r2SCAN+D3 predicts that rock-salt RbF (space group Fm-3m) has a TO phonon at Γ of 165 cm⁻¹. As measured, it has a zone-centre TO phonon of 156 cm⁻¹ (infrared reflectivity oscillator fit).